According to r²SCAN on HSE06 geometries, Ir on Zr's site in monoclinic ZrO2 (P21/c) (charge +1, spin 1, about C1 symmetry, nucleus: Zr with 7 O at 2.04 to 2.39 Å, 3.37 Å from the atom with the most spin) (remark: hardly checked against measurements for such a metal; the ground state is unsure; the isotropic part lacks core polarization; in a test radical the isotropic part was over 25% off the all-electron value) has a ⁹¹Zr anisotropic hyperfine coupling constant b (A∥ = a + 2b) of -1.07 MHz.